According to WC, Hf6VMoSi4 in C2/m (remark: doubtful: it includes the strain energy of another functional's geometry) has a mixing enthalpy with respect to Cmmm Hf3MoSi2 and Cmmm Hf3VSi2 of 1.799 meV per atom.